Simulation summary

bare TiN(100), surface Ti atom (bonded to 5 N, and to C of the adsorbate; 0.1 Å below the adsorbate-free surface's top heavy atom; one of 2 alike) beside intact adsorbed CoCp(CO)2, coverage 0.86 per nm² by r²SCAN ΔSCF on r²SCAN+rVV10 geometries (remark: its lab check passed, but had no case like this; partly dissociated, with a bond stretched by over 18%; its calibration, in a metal, may not carry over) -> Ti 2p3/2 core-level binding energy relative to E_F (calibrated against one experimental peak) 454.85 eV
bare, unpassivated (001) surface of the C54 polymorph of TiSi2, surface Ti atom (bonded to 8 Si, and to 2 N of the adsorbate; 1.8 Å below the adsorbate-free surface's top heavy atom) beside intact adsorbed N2, surface coverage 0.64 nm⁻² by PBEsol ΔSCF on r²SCAN+rVV10 geometries (remark: its lab check passed, but had no case like this; the thin slab distorts; the surface is metastable, as it has a lower form; its calibration, in a metal, may not carry over; a bond of the surface opens) -> Ti 2p3/2 core-level binding energy relative to E_F (calibrated against one experimental peak) 454.14 eV
α-cristobalite SiO2(101) with 4.9 Q³ silanols/nm², Ti atom (bonded to 4 F, and to 2 O of the surface) of intact adsorbed TiF4, surface coverage 0.61 nm⁻² by r²SCAN ΔSCF on r²SCAN+rVV10 geometries (remark: its lab check passed, but had no case like this; its calibration, in a metal, may not carry over; less sure, as electrons probably drifted into a level that the hole pulls down; less sure for a transition metal in a compound) -> Ti 2p3/2 core-electron binding energy (CEBE) from the adsorbate-free substrate's vacuum level on a scale anchored to one measured line 465.91 eV
monoclinic HfO2(010) between TiN(001) electrodes, Ti atom (bonded to 1 O at 2.07 Å and 5 N at 2.08 to 2.14 Å; bonded to the added O; in the electrode's outer plane) at interstitial O (2.1 Å into the monoclinic HfO2(010) from the electrode's outer plane) in a stack by LAK ΔSCF on r²SCAN geometries (remark: atoms' shifts narrowly missed their lab check; one small model of the interface; the stack has a lower, rebuilt form; includes a wider rearrangement of the stack; atoms move off their sites) -> Ti 2p3/2 core-level binding energy referenced to E_F and calibrated against one experimental peak 455.30 eV, Ti 2p core-level shift relative to the mean binding energy inside the defect-free electrode 0.33 eV